Q: What does r2SCAN+rVV10 give for Rb$_5$Pd$_2$Cl$_9$ in C2/m, No. 12?
A: The V/N is 29 Å3/atom.

Task: estimate the r2SCAN+rVV10 result for AuI$_2$Cl in P2$_1$/m, No. 11.
Answer: V/N 32 Å3/atom